DFT results

At the r²SCAN level, Sc substituting for Al (site 2 of 3) in FeAl6 in Cmcm (1 in 24) shows a DOS near EF (about ±0.4 eV) of 0.316 states/eV per atom.
At the GGA-PBEsol level, Mn8FeCoPt6 in Fmmm (remark: not the ground state) shows a DOS near EF (about ±0.4 eV) of 0.743 states/eV per atom, a spin polarization around the Fermi energy of 27.90 %, a highest spin magnetic moment among all atomic sites of 3.634 μB and an E_mix (ref. Mn₄FePt₃ and Mn₄CoPt₃, both Pmmm) of 1.079 meV/atom.
According to HISS, an Au-for-Ti substitution (AuTi) in Ti₂C in I4₁/amd (1 in 16) has a DOS near EF (about ±0.4 eV) of 0.431 states/eV per atom.
At the GGA-PBEsol level, a neutral vacancy on the Pt sublattice (VPt) (next to 4 Pd, 6 Pt and 2 Zn) in Pt₅Pd₂Zn in C2/m (32-atom cell) shows a DOS near EF (about ±0.4 eV) of 1.031 states/eV per atom.